{"formula": "ordered PbZr0.5Ti0.5O3", "sg": "R3m", "case": "Pd-on-Zr substitution (PdZr)", "xc": "DFT (r2SCAN)", "remark": "this charge state isn't settled", "Bader charge of the Pd atom in charge state +5 [e]": 1.53, "Bader charge of the Pd atom in charge state 0 [e]": 1.50, "Bader charge of the Pd atom in charge state -2 [e]": 1.06, "Bader charge of the Pd atom in charge state -4 [e]": 0.20}
{"formula": "rhombohedral molybdenum(IV) sulfide", "case": "Pd-on-Mo substitution (PdMo)", "xc": "r²SCAN+rVV10", "Bader charge of the Pd atom in charge state -1 [e]": 0.36}
{"formula": "cubic lanthanum(III) oxide", "case": "Pd interstitial (Pd_i)", "xc": "DFT (r2SCAN)", "Bader charge of the Pd atom in charge state +4 [e]": 1.26, "Bader charge of the Pd atom in charge state +3 [e]": 0.96, "Bader charge of the Pd atom in charge state +2 [e]": 0.70, "Bader charge of the Pd atom in charge state 0 [e]": -0.08, "Bader charge of the Pd atom in charge state -3 [e]": -1.00}
{"formula": "paratellurite (tellurium dioxide)", "case": "Pd-on-Te substitution (PdTe)", "xc": "DFT (r2SCAN)", "remark": "this charge state isn't settled", "Bader charge of the Pd atom in charge state +4 [e]": 1.35, "Bader charge of the Pd atom in charge state +3 [e]": 1.25, "Bader charge of the Pd atom in charge state +1 [e]": 1.20, "Bader charge of the Pd atom in charge state 0 [e]": 1.43, "Bader charge of the Pd atom in charge state -1 [e]": 1.16, "Bader charge of the Pd atom in charge state -2 [e]": 0.92}